Compound; Space group; Functional; Theoretical minimum direct band gap [eV]
Ca3SnO5; I4/mcm; r²SCAN; 1.810